Crystal	Symmetry	Functional	abs. cross section per particle volume (small sphere in water, 400–700 nm) [μm²/μm³]	abs. cross section per particle volume (small sphere in water, 700–1350 nm) [μm²/μm³]
Mn3AuN	#221	DFT-r2SCAN	13	5.5
HoCu4In	#216	DFT-r2SCAN	12	1.4
LaNiP2	I-4m2	DFT-r2SCAN	14	10
Tl3BiSe4	#166	r2SCAN+rVV10	7.2	4.0